Simulation summary

melt-quenched amorphous InGaZnO4 (quench rate 270 K/ps), O atom (bonded to 2 In, 1 Ga and 1 Zn; 2.88 Å from the defect) at an O vacancy holding one H (charge -1; as H on metal; the missing O was bonded to 2 In and 2 Zn; nearest metals Zn at 1.8 Å, In at 2.1 Å, Zn at 2.1 Å, In at 2.4 Å and Ga at 3.3 Å) / LAK on r²SCAN geometries (remark: such values missed their lab check; a learned potential made the glass; it may ionize in a larger cell; metals trap two of the electrons, and in HSE06 such forms are almost never as stable as charge +1) / ¹⁷O quadrupolar coupling constant C_Q -2.39 MHz